compound, system, method, remark, shorter active Mo-Cl distance in the transition state [Å], longer of the two Mo-Cl distances involved in the reaction at the transition state [Å], reacting Mo–Mo distance in the transition state [Å]
bare Mo(110) slab, "reaction MoCl5 → MoCl4* + Cl* at a full inhibitor layer of ethanethiol (bound by EtSH → C2H5S* + ½ H2; 5.9 per nm²), less one molecule per cell,, 1.54 nm² of surface per supercell", r2SCAN+rVV10, "an unconfirmed saddle; the inhibitors move aside, over an unknown barrier", 2.59, 2.68, 3.33